| Crystal | Symmetry | Theory | Theoretical energy gap [eV] |
|---|---|---|---|
| B2 YIr | Pm-3m | BLYP | 0.00 |
| TiPbO₂Te | No. 123 | r2SCAN | 0.00 |